DFT results

gaseous InHCl2⁻, doublet, anion of: dichlorohydridoindium; ωB97X-D3(BJ); ω_1 (harmonic, 6 modes in ascending order) 89 cm-1; ω_2 (harmonic, 6 modes in ascending order) 275 cm-1; ω_3 (harmonic, 6 modes in ascending order) 281 cm-1; ω_4 (harmonic, 6 modes in ascending order) 444 cm-1; ω_5 (harmonic, 6 modes in ascending order) 453 cm-1; ω_6 (harmonic, 6 modes in ascending order) 1579 cm-1
cation–anion codoped Pca2₁ Hf0.5Zr0.5O2 (Nb on 12.5% of cation sites, N on 6.25% of anion sites), stress-free, one quasi-random Hf14Zr14Nb4O60N4 cell, single domain, axis 1 the long one and 3 along the polarization as counted from fluorite; HSE06 hybrid DFT (remark: not checked against measurements); piezoelectric coefficient e33 -1.31 C/m2; piezoelectric coefficient e31 -2.53 C/m2; piezoelectric coefficient e32 -1.86 C/m2; piezoelectric coefficient e15 -0.46 C/m2; piezoelectric coefficient e24 0.70 C/m2
an extra Tl atom in amorphous InGaZnO4, charge +1, mean over cells' lowest sites; r2SCAN meta-GGA (remark: this method missed its lab check; a learned potential made the glass; charge or spin leaves the guest in some cells); minimum interatomic distance to Tl 2.28 Å
gaseous TaO, name: tantalum monoxide; CCSD(T)//ωB97X-D3(BJ) (remark: not checked against measurements; includes a large, rough spin-orbit shift); EA_vert 0.78 eV; AEA 0.86 eV; anion vertical electron detachment energy (VEDE) 0.88 eV